First-principles data

hexagonal ZnRbP (P-6m2, hexagonal), (11-20) surface, 10.1 Å film by HISS+SOC → calculated minimum direct band gap 2.046 eV